crystal; symmetry; functional; result
PbSc2(SeO3)4; P1; r²SCAN; "mean Bader charge (Pb) 1.53 e; mean Bader charge (Sc) 2.17 e; mean Bader charge (Se) 2.09 e; mean Bader charge (O) -1.19 e"
Zr2Ni5Ir; Pbam; r²SCAN; "mean Bader charge (Zr) 1.63 e; mean Bader charge (Ni) -0.42 e; mean Bader charge (Ir) -1.15 e"
ordered Sr0.25Ca0.75Pt2; R3m, rhombohedral; r²SCAN; field gradient Vzz (Sr) 0.00 ×10²¹ V/m²
KRuIO6; P312; r2SCAN shifted to the HSE06 gap; "theoretical onset above band gap 0.08 eV; onset of direct absorption at 10 per μm 1.97 eV; efficiency of an ideal solar cell 0.5 μm thick by direct absorption 21.7 %"
K6H4S; Cmcm, orthorhombic; r2SCAN+rVV10; "electron mass (along c) 1.4 m_e; electron mass (along a) 1.4 m_e; electron mass (along b) 1.9 m_e"
SrPdAgGe2 (strontium palladium silver germanide); I-4m2, tetragonal; r²SCAN; "nearest neighbours (Ge–Ge) 2.52 Å; nearest neighbours (Ag–Ge) 2.59 Å; nearest neighbours (Pd–Ge) 2.59 Å; nearest neighbours (Sr–Ge) 3.39 Å"
intermetallic Pt2Cu3Zn; P2_1/m, monoclinic; r²SCAN; mean interband ε2 from 800 to 2500 nm 34
NbTi3La3Ba2O15; P3c1, trigonal; r²SCAN; "electrons per atom (filled shells, Ba 5p) 5.9; band centre from the valence band top (filled shells, Ba 5p) -10.26 eV; electrons per atom (filled shells, La 5d) 1.1; band centre from the valence band top (filled shells, La 5d) -2.52 eV; electrons per atom (filled shells, La 4f) 0.2; band centre from the valence band top (filled shells, La 4f) -1.52 eV"
TlPbO2Br; P21/m; r2SCAN+rVV10; "electron mass (at 3° from a) 1.1 m_e; electron mass (along b) 1.4 m_e; electron mass (at 3° from the normal to the ab plane) 3.0 m_e"
La5Ag3; P63/mcm; r²SCAN; resistivity times mean free path along worst axis 37.9 ×10⁻¹⁶ Ω m²
Y6P2Te3Se; C2/m; r2SCAN+rVV10; "plasma frequency 2.73 eV; rms Fermi velocity 4.82 ×10⁵ m/s; resistivity times mean free path 33.8 ×10⁻¹⁶ Ω m²; lowest plasma frequency 1.97 eV; highest plasma frequency 3.35 eV; resistivity times mean free path along best axis 23.7 ×10⁻¹⁶ Ω m²"
KN3H8; C222_1, orthorhombic; r2SCAN+rVV10; distance to the next valence band 0.00 eV